Simulation summary

Within r2SCAN, Cs2Pt3Tl5 (P6/mmm) is found to have a volume of 41.9 Å³ per atom. AcIn3 (Pm-3m) was studied in r2SCAN+rVV10, where its volume equals 29.0 Å³ per atom.